Calculated properties

Within ωB97M-V/C-PCM//B3LYP-D4, the aqueous cleavage of the Si-N bond of Si(NH2)(OH)2-NHSiH3 (a cluster model of silicon nitride) by HO2⁻ (keeping its O-O bond) (3 further explicit waters, etchant at 1 mol/L, associative path) (remark: this method missed its lab check; a deeper minimum may come first, from which it would be higher; ωB97M-V's Si-N barriers are far below those from measured etch rates) is found to have a Gibbs free energy barrier at 25 °C (largest rise from the reactants or any preceding minimum) of 43.1 kJ/mol and a log10 of the pseudo-first-order Eyring rate constant per bond in s⁻¹ at 25 °C and 1 mol/L etchant of 5.2.
the elementary step CH3CH(CH3)OH* ⟶ CH3CH(CH3)O* + H* on a Rh(111) surface precovered with hexafluoroacetylacetonate at 1.3 nm⁻² (1.57 nm² cell, hfac: hexafluoroacetylacetonate) was studied in harmonic transition-state theory on rev-vdW-DF2 (remark: this method missed its lab check on clean surfaces' barriers; the barrier may be too high, as the path starts above the reactants' lowest state; may be too fast, as any rise to the separated fragments isn't counted), where its log10 of the forward rate constant in s⁻¹ at 200 °C equals 3.8, its log10 of the forward rate constant in s⁻¹ at 300 °C equals 5.5 and its log10 of the forward rate constant in s⁻¹ at 400 °C equals 6.7.
Within binary-encounter-Bethe (BEB) theory on G0W0 levels//ωB97X-D3(BJ), gaseous Hacac (name: acetylacetone (enol)) (remark: not checked against measurements) is found to have an electron energy at the ionization cross section maximum of 81 eV.
the elementary step Cu(CH3NC(CH3)NCH2)(ads) → Cu(ads) + CH3NC(CH3)NCH2(ads) on the Cu(111) surface was studied in harmonic transition-state theory on RPBE//rev-vdW-DF2, where its log10 of the forward rate constant in s⁻¹ at 200 °C equals 5.5, its log10 of the forward rate constant in s⁻¹ at 300 °C equals 6.7, its log10 of the forward rate constant in s⁻¹ at 400 °C equals 7.5 and its log10 of the site-normalized backward rate constant in s⁻¹ at unit coverages, 300 °C equals 9.4.
Within DFT-PBEsol, a lone Pd adatom on W(110) with 0.5 ML of O preadsorbed at threefold hollows in a (2×1) pattern (unreacted with the surface) (remark: the same calculation in r2SCAN+rVV10 missed its lab check) is found to have a −E_ads, relative to the free atom (positive for stable adsorption) of 4.20 eV.
The etch step (*O)3Si(NH2) + HCl(g) → (*O)3SiCl + NH3(g) (HCl replacing NH2) on α-cristobalite SiO2(101) at 4.9 NH2/nm² (1.63 nm² surface cell) was studied in transition-state theory on rev-vdW-DF2//r2SCAN+rVV10 (remark: r2SCAN+rVV10 missed its lab check on barriers; a higher saddle may lie on the way; a lower path may exist; the saddle covers only a later part of the step; the surface is metastable, as it has a lower form), where its base-10 logarithm of the reaction rate in s⁻¹ per unoccupied site, starting from the gaseous reactant at 1 Torr and 25 °C equals -9.1, its base-10 logarithm of the reaction rate in s⁻¹ per unoccupied site, starting from the gaseous reactant at 1 Torr and 250 °C equals -4.0 and its base-10 logarithm of the reaction rate in s⁻¹ per unoccupied site, starting from the gaseous reactant at 1 Torr and 600 °C equals -1.3.
Within HSE06-D3(BJ)//r2SCAN+rVV10, the reaction O-H* + GaMe2(OiPr) → O-GaMe(OiPr)* + CH4 (first ligand exchange) on hydroxylated β-Ga2O3(010), with 5.8 terminal OH and 5.8 bridging OH per nm² (1.37 nm² cell) (remark: not checked against measurements) is found to have a precursor-state adsorption energy before reaction (negative = bound) of -1.95 eV and an energy of the separated products relative to the separated reactants, at the best site found of -2.68 eV.
Within rev-vdW-DF2//r2SCAN+rVV10, W(NtBu)2(NMe2)2 adsorbed on fluorinated wurtzite ZnO(10-10), with 11.9 F per nm² (intact molecule, surface coverage 0.50 nm^-2) (remark: not checked against measurements; the surface is metastable, as it has a lower form; a bond of the surface opens) is found to have an E_slab+ads − E_slab − E_ads,free of -2.01 eV.
the elementary step HCOOH* → HCOO* + H* on Mo(321) precovered with 2.4 cyclopentadienyl groups per nm² (surface cell area 1.67 nm²) was studied in rev-vdW-DF2 (remark: not checked against measurements; the layer has a lower arrangement that the search missed), where its ΔE_r (each adsorbed species calculated separately) equals -1.32 eV.
Within RPBE//r2SCAN+rVV10, a rearranged form of bare monoclinic ZrO2(001), after replacing 5.6 O per nm² by 2 Cl each (1.07 nm² cell) (remark: a rebuilt layer, which a real surface needn't reach) is found to have a modification-induced vacuum level shift, measured against the potential deep inside the slab of 0.89 eV.
Within r2SCAN+rVV10, perovskite BaTiO3 with 1 Na for Ba and 1 Nb for Ti in 8 formula units (one quasi-random cell, stress-free, space group R3m) (remark: not checked against measurements) is found to have a mean Ba–X distance (X = bonded atom) of 2.825 Å, a d_min of Ba bonds of 2.730 Å, an effective coordination number (ECN) of barium of 11.9, a Δr_max(Ba) from the ideal site of 0.11 Å, a mean Na–X distance (X = bonded atom) of 2.750 Å and a d_min of Na bonds of 2.556 Å.
Within DFT (r2SCAN), a Ga atom (bonded to 4 O; to 5 O without the defect; 2.56 Å from the defect) at an O vacancy (charge +2; the missing O was bonded to 3 In and 1 Ga; nearest metals In at 2.4 Å, In at 2.4 Å, In at 2.5 Å, Ga at 2.6 Å and Ga at 2.6 Å) in amorphous 2:3:1 indium-gallium-zinc oxide (remark: such values missed their lab check; a learned potential made the glass; includes a lasting rearrangement of the glass) is found to have a ⁷¹Ga quadrupolar coupling constant C_Q of 10.4 MHz and an asymmetry η_Q of the quadrupole coupling tensor of 0.88.
the intermediate in the aqueous cleavage of the Si-H bond of Si(OH)3-H by OH⁻ with N(CH3)4⁺ (3 further explicit waters, etchant at 1 mol/L, its parts already together, associative path; at this point: adduct) was studied in B3LYP-D4/C-PCM, where its internuclear distance of the scissile Si–H bond to the leaving group equals 1.545 Å.
Within DFT (r2SCAN), Mo substituting for Ir at the Σ3 (112)[1-10] symmetric tilt grain boundary in IrAl with the CsCl structure (one solute per 0.88 nm² of boundary area) (remark: not checked against measurements) is found to have a lowest segregation energy, referenced to a substitutional site in bulk IrAl (negative values favour segregation) of 0.15 eV.
An O atom (neighbours Zn at 1.95 Å (which has 4 O), Zn at 2.00 Å (4 O), Zn at 2.03 Å (5 O), In at 2.10 Å (5 O)) in amorphous In-Ga-Zn oxide (In:Ga:Zn = 2:1:2) (defect-free, quenched sample 5, 1 eV broadening, energy scale calibrated to ZnO's measured peak) was studied in r2SCAN with half a core hole (remark: such values missed their lab check; a learned potential made the glass), where its photon energy at which the O K-edge absorption cross section first reaches 0.25 Mb equals 531.91 eV, its E_centroid (O K-edge XAS, 528–548 eV) equals 538.93 eV, its location of the 1st of 2 maxima in the O K-edge absorption cross-section equals 536.1 eV and its energy of the 2nd of 2 peaks in the O K-edge XANES equals 541.5 eV.
the decomposition of MoH2* into MoH* and H* over the Mo/Si-terminated (110) facet of MoSi2 in its tetragonal phase was studied in RPBE//rev-vdW-DF2, where its E_a from the adsorbed reactant equals 0.97 eV.
An O atom (neighbours Ga at 1.84 Å (which has 4 O), Zn at 2.00 Å (4 O), In at 2.25 Å (6 O)) in amorphous 3:1:2 indium-gallium-zinc oxide (pristine, quenched model 5, 1 eV broadening, energies calibrated against the measured ZnO peak) was studied in r2SCAN with a full core hole (remark: such values missed their lab check; a learned potential made the glass), where its photon energy at which the O K-edge absorption cross section first reaches 0.25 Mb equals 531.92 eV, its E_centroid (O K-edge XAS, 528–548 eV) equals 538.33 eV, its location of the 1st of 2 maxima in the O K-edge absorption cross-section equals 533.9 eV and its energy of the 2nd of 2 peaks in the O K-edge XANES equals 541.4 eV.
The Be_In-O_P complex in InP (charge +2, Cs symmetry, local vibrational mode: the 8th highest of 8 found about its light atoms, in a phonon gap) was studied in DFT (r2SCAN), where its squared amplitude of the normalised mass-weighted eigenvector on a P atom 2.16 Å from the defect Be, smaller of 2 such values equals 0.06.
Within r2SCAN on r2SCAN+rVV10 geometries, intact adsorbed InCl3 on Si(100)-(2×1) with every dimer capped by one OH and one H, the OH groups aligned on one side of the row (adsorption density 0.85 nm⁻²) (remark: the surface is metastable, as it has a lower form) is found to have a ΔE_vac relative to the adsorbate-free surface of 0.78 eV.
Within DFT (r2SCAN), an O atom (bonded to 4 Zn; 2.93 Å from the defect) at an O vacancy with one H 2.3 Å away (charge -1; as H on metal; the missing O was bonded to 1 In and 4 Zn; the metals nearest to the vacant site are Zn at 1.5 Å, Zn at 1.7 Å, Zn at 2.0 Å, Zn at 2.4 Å and In at 2.4 Å) in non-crystalline In-Zn oxide of metal composition In:Zn = 1:5 (remark: not checked against measurements; a learned potential made the glass; it may ionize in a larger cell; metals trap two of the electrons, and in HSE06 such forms are almost never as stable as charge +1; without the cell's charged background, about 0.2 eV higher per unit of positive charge; with the core hole its sign may differ) is found to have an initial-state contribution to the O 1s binding energy shift from the average over O atoms in the defect-free film of -0.09 eV and a defect-induced initial-state shift in the O 1s binding energy of the same atom of 0.06 eV.
An In atom (bonded to 5 O at 2.06 to 2.34 Å; 5.3 Å from the defect's centre; 7.0 Å into the amorphous In3GaZn2O8 from the other interface) at an O vacancy with added N (charge +4; spin moment 1 μB; 6.9 Å into the amorphous In3GaZn2O8 from the interface) in a stack of amorphous Al2O3/amorphous In3GaZn2O8 heterostructure was studied in PBEsol ΔSCF on HSE06 geometries (remark: atoms' shifts narrowly missed their lab check; one small model of the interface; includes a wider rearrangement of the stack; an unsure alignment; atoms move off their sites), where its contribution of initial-state effects to the indium 3d XPS shift compared with the same atom without the defect equals 0.81 eV and its screening part of the defect-induced In 3d core-level shift (same atom, with vs. without the defect) equals -0.04 eV.
Within DFT (r2SCAN), a Ga atom (bonded to 4 O; 3.26 Å from the defect) at an O vacancy with one H 4.3 Å away (charge +1; as H on metal; the missing O was bonded to 2 In and 1 Ga; the metals nearest to the vacant site are Ga at 1.9 Å, In at 2.4 Å, In at 2.9 Å, Zn at 3.3 Å and Zn at 4.0 Å) in amorphous InGaZnO4 of low density (4.75 g/cm³) (remark: not checked against measurements; a learned potential made the glass; without the cell's charged background, about 0.2 eV higher per unit of positive charge; with the core hole its sign may differ) is found to have an initial-state contribution to the Ga 1s binding energy shift from the average over Ga atoms in the defect-free film of 0.40 eV and a defect-induced initial-state shift in the Ga 1s binding energy of the same atom of 0.03 eV.
Within HISS, the Al_Si-O_N complex in beta-Si3N4 [P6_3/m, no. 176] (N site with Si coordination number 3 and average bond distance 1.73 Å, supercell moment 0 μB for charge 0, 1 μB for charge -1) (remark: one charge is never the lowest (negative U); one vibration describes it poorly; such values missed their lab check) is found to have a Huang–Rhys factor in charge state 0, starting from the geometry of charge state -1 of 51, a ħω_eff, charge state q = 0, along the 0/-1 configuration coordinate of 69 meV, a ħω_eff, charge state q = -1, along the 0/-1 configuration coordinate of 39 meV and a luminescence band width at 0 K for capture of a hole by the defect with charge -1 of 0.60 eV.
the third transition state in the aqueous cleavage of the Si-Si bond of SiH(NH2)2-SiH3 (a cluster model of silicon-rich nitride) by water (3 further explicit waters, in pure water, associative path; at this point: Si-O forms) was studied in B3LYP-D4/C-PCM, where its length of the Si–Si bond to the leaving group equals 2.345 Å, its imaginary frequency magnitude equals 133 cm-1, its Si-O distance (forming bond) equals 2.513 Å and its entering group–reaction centre–leaving group angle equals 75 deg.